| compound | space group | system | method | work function [eV] |
|---|---|---|---|---|
| BaNi2Ge2 (110) surface | Pnma | Ge termination above Ba | r2SCAN | 3.79 |